Computed values

Within PBE0-D3(BJ), gaseous MnBr is found to have an interatomic distance between the central manganese atom and the bromine atom of the ligand of 2.381 angstrom, an intrinsic atomic orbital charge on the central Mn of 0.76 e and a central-atom Mn charge from Bader charge analysis of 0.68 e.
Within ωB97X-D3(BJ), gaseous MnBr(CO)3⁻ (doublet, anion of: bromotricarbonylmanganese) is found to have a manganese–bromine distance of 2.383 angstrom, a shortest centre–ligand Mn–C bond distance of 1.769 angstrom, a center-to-ligand d_max(Mn–C) of 1.799 angstrom, a min ∠Br-Mn-C of 117 degrees, a largest Br–Mn–C bond angle of 135 degrees and a narrowest C–Mn–C angle of 89 degrees.